According to DFT-PBEsol, tetragonal CsK2AsO4 (space group #121) has an average volume per atom of 19.9 Å3/atom. At the MACE-MPA-0 (machine-learned potential) level, MnCr2SiSe6 (space group R3) shows a heat of formation of -0.41 eV atom⁻¹. At the PET-MAD-S 1.6 (machine-learned potential) level, hexagonal RbCaLuF6 (space group #174) shows a bulk modulus B of 80 GPa. At the DFT-PBEsol level, monoclinic Cd3Mg3Se2Te4 (space group #8) shows a reciprocal of the direction-averaged inverse hole effective mass of 0.318 mₑ.